Calculated properties

We ran HSE12s on a tetragonal Al4Pd5Ta(1 0 1) slab (#123) (film 5.8 angstroms in thickness) and found that its density of states within about 0.2 eV of the Fermi level is 0.444 states/eV per atom.
When tetragonal Al5Ni3Pt2 (#123) is calculated with HISS, the density of states within about 0.2 eV of the Fermi level is 0.274 states/eV per atom.
When the (100) surface of MoCo3Ni4 (I4/mmm) (6.9 Å film) is calculated with r²SCAN, the density of states within about 0.2 eV of the Fermi level is 0.977 states/eV per atom, the spin polarisation near the Fermi level is -24.95 % and the largest spin moment on one atom is 2.174 μB.
When the (101) surface of MoCo3Al2 (P4/mmm) (7.9 Å film) is calculated with r²SCAN, the density of states within about 0.2 eV of the Fermi level is 0.661 states/eV per atom.
We ran SOGGA on orthorhombic NiNb4 (#69) and found that its density of states within about 0.2 eV of the Fermi level is 1.040 states/eV per atom.
We ran PBEsol on a monoclinic Ta2Hf2C3(0 0 1) slab (#12) (film 15.9 angstroms in thickness) and found that its density of states within about 0.2 eV of the Fermi level is 0.424 states/eV per atom.
We ran mTASK on an orthorhombic GaZn2Hf2(1 1 0) slab (#65) (film 8.0 angstroms in thickness) and found that its density of states within about 0.2 eV of the Fermi level is 0.673 states/eV per atom.
We ran r2SCAN+SOC on a cubic CuPd2Mg(1 1 0) slab (#225) (film 10.7 angstroms in thickness) (remark: doubtful) and found that its density of states within about 0.2 eV of the Fermi level is 0.253 states/eV per atom.
We ran LDA on the (001) surface of RuRh2 (I4/mmm) (17.0 Å film) and found that its density of states within about 0.2 eV of the Fermi level is 1.115 states/eV per atom.
We ran PBEsol on a tetragonal ScYAs(1 0 0) slab (#129) (film 6.1 angstroms in thickness) and found that its density of states within about 0.2 eV of the Fermi level is 1.338 states/eV per atom.
We ran SG4 on a tetragonal ZnMgSrGe2(1 0 0) slab (#119) (film 4.4 angstroms in thickness) and found that its density of states within about 0.2 eV of the Fermi level is 0.359 states/eV per atom.
When the (100) surface of ZrZn2Sb (I-4m2) (7.9 Å film) is calculated with PBEsol, the density of states within about 0.2 eV of the Fermi level is 0.569 states/eV per atom.
We ran r²SCAN on a rhombohedral Ru2Mo4NbTi(10-10) slab (#166) (film 3.8 angstroms in thickness) and found that its density of states within about 0.2 eV of the Fermi level is 0.870 states/eV per atom.
When a tetragonal ordered SrMg0.5Zn0.5(1 1 0) slab (#123) (film 11.0 angstroms in thickness) is calculated with HSE06 (remark: doubtful), the density of states within about 0.2 eV of the Fermi level is 0.821 states/eV per atom.
We ran r²SCAN on a tetragonal Ru3NbTaTi(1 1 0) slab (#99) (film 8.6 angstroms in thickness) (remark: doubtful) and found that its density of states within about 0.2 eV of the Fermi level is 0.838 states/eV per atom.
When a tetragonal SnY5S4(0 0 1) slab (#87) (film 11.2 angstroms in thickness) is calculated with HSE12s, the density of states within about 0.2 eV of the Fermi level is 0.279 states/eV per atom.
We ran PBEsol on the (100) surface of Ag8In (I4/mmm) (8.7 Å film) and found that its density of states within about 0.2 eV of the Fermi level is 0.316 states/eV per atom.
When the (0001) surface of Co3Zn2Ge2 (R-3m) (6.4 Å film) is calculated with TASK, the density of states within about 0.2 eV of the Fermi level is 0.490 states/eV per atom.
When the (110) surface of ZrW2MoN2 (P4mm) (4.3 Å film) is calculated with optPBE-vdW (remark: doubtful), the density of states within about 0.2 eV of the Fermi level is 0.920 states/eV per atom.
We ran r²SCAN on the (001) surface of CrP4 (C2/c) (10.6 Å film) (remark: doubtful) and found that its density of states within about 0.2 eV of the Fermi level is 0.191 states/eV per atom, its spin polarisation near the Fermi level is 76.93 % and its largest spin moment on one atom is 2.763 μB.
When rhombohedral AlRuLa2O6 (#148) is calculated with PBEsol, the density of states within about 0.2 eV of the Fermi level is 0.451 states/eV per atom, the spin polarisation near the Fermi level is -85.15 %, the shear modulus (Hill average) is 60.98 GPa, the Young's modulus (Hill average) is 166.1 GPa, the elastic constant C11 is 283.9 GPa and the elastic constant C12 is 179.2 GPa.
We ran HSE06 on a hexagonal Ta4CN3(11-20) slab (#187) (film 5.9 angstroms in thickness) (remark: doubtful) and found that its density of states within about 0.2 eV of the Fermi level is 0.386 states/eV per atom.
When cubic Cu2ScMg (#225) is calculated with PBEsol, the density of states within about 0.2 eV of the Fermi level is 0.665 states/eV per atom, the mean Fermi velocity is 5.042 10⁵ m/s, the shear modulus (Hill average) is 41.04 GPa, the Young's modulus (Hill average) is 106.7 GPa, the elastic constant C11 is 122.8 GPa and the elastic constant C12 is 71.98 GPa.
When a hcp Au(11-20) slab (#194) (film 7.2 angstroms in thickness) is calculated with r²SCAN (remark: doubtful), the density of states within about 0.2 eV of the Fermi level is 0.264 states/eV per atom.